wurtzite gallium(III) nitride, F–Li defect pair (F(N)–Li(Ga)), charge +1, spin 1/2, about Cs symmetry, nucleus: Ga with 4 N at 1.92 to 1.96 Å, 1.95 Å from the atom with the most spin, mean of 2 alike by DFT-HSE06 → ⁶⁹Ga quadrupole coupling constant 16.0 MHz, asymmetry parameter η 0.39, Voronoi atomic spin population ρ -0.006 electrons, local s-channel spin population (PAW-sphere projection) -0.005 electrons, p-orbital spin population in the atom's PAW sphere -0.011 electrons, integrated d spin density inside the atomic PAW sphere 0.008 electrons